Calculated properties

According to r2SCAN, Co segregated at the Σ5 (210)[001] symmetric tilt grain boundary in fcc Rh (replacing rhodium 3.7 Å from the grain-boundary plane, one solute atom for every 0.81 nm²) (remark: this method missed its lab check) has an impurity segregation energy with respect to the substitutional position in bulk Rh (negative = attractive) of -0.08 eV.
According to r2SCAN, Al at the coincidence interface of Rh(111) with N-terminated TiN(111) (substituting on the most open Rh site, one solute atom per 1.00 nm², matched at 16:13 surface cells, rotated by 13.9°, TiN strained by -0.4% and -0.4%) (remark: not checked against measurements; an idealized interface, with no sites tried inside the TiN) has an impurity segregation energy with respect to the substitutional position in bulk Rh (negative = attractive) of -0.11 eV.